Computed values

## TiMnGa [P-62m]
DFT-r2SCAN results
net magnetization: 0.71 μB per atom

## Rb2Te2 [Cmmm]
r²SCAN+rVV10 results
V/N: 39.1 Å^3/atom

## NaGaIrO5 [C2/c]
r²SCAN+rVV10 results
crystallographic density D_x: 6.33 g cm⁻³
energy of cohesion: 4.62 eV per atom

## MgCrO2 [P2/c]
r²SCAN+U results
largest local moment: 2.98 μ_B
magnetization: 0.00 T
energy by which FM order is favored over the best competing order: -164 meV per magnetic atom

## NbRhP [Pnma]
DFT-PBE results
calculated bandgap energy: 0.00 eV
lab value: band gap = 0 eV (C37 (Co2Si type), a metal, no gap)

## Sc2Ni3Ge [P63/mmc]
DFT-PBE results
crystallographic density D_x: 6.51 g cm⁻³
energy above the lowest-energy combination of other phases: 9 meV/atom
energy of cohesion: 5.04 eV per atom
total DOS at the Fermi energy: 0.53 per eV per atom

## PbI2 [Cmmm]
DFT-PBE results
crystallographic density D_x: 5.22 g cm⁻³
energy above the lowest-energy combination of other phases: 71 meV/atom
energy of cohesion: 2.46 eV per atom
lab value: PbI2 (P-3m1): cohesive energy = 1.97 eV per atom; PbI2 (hexagonal, layered, P-3m1): density = 6.2 g/cm³

## CsPdAgAs2 [P21/m]
DFT-r2SCAN results
crystallographic density D_x: 5.57 g cm⁻³
energy of cohesion: 2.95 eV per atom
total DOS at the Fermi energy: 0.49 per eV per atom

## Li2HfN2 [R-3m]
DFT-r2SCAN results
net magnetization: 0.00 μB per atom

## AsPH4Cl2 [Cm]
r²SCAN+D4 results
formation energy: -0.30 eV per atom

## TiC [Pm-3m]
DFT-PBE results
largest local moment: 0.27 μ_B
magnetization: 0.23 T
Fermi-level spin polarization magnitude: 1 %
energy by which FM order is favored over the best competing order: 5 meV per magnetic atom

## KFeRuF7 [Imma]
DFT-r2SCAN results
energy above the lowest-energy combination of other phases: 45 meV/atom

## KLiSiF6 [F-43m]
DFT-PBE results
calculated E_g (direct): 7.58 eV

## GdVRu4Si3 [P4/nmm]
DFT-r2SCAN results
calculated bandgap energy: 0.00 eV

## LiH3F4 [R32]
DFT-PBE results
V/N: 9.2 Å^3/atom

## CoCuGa3 [P4mm]
DFT-r2SCAN results
B_0: 122 GPa